Computed values

| compound | case | functional | remark | result |
|---|---|---|---|---|
| gaseous Co(O2CH)2⁺ | triplet, cation of: bis(formato)cobalt | B2GP-PLYP-D3(BJ)//ωB97X-D3(BJ) | spin-contaminated | electronic energy difference E(quintet) − E(triplet) 0.66 eV |
| gaseous ReI2 | name: rhenium diiodide | ωB97X-D3(BJ) | - | Re(center)–I(ligand) distance 2.584 Å; bond angle ∠(I–Re–I) 180 degrees |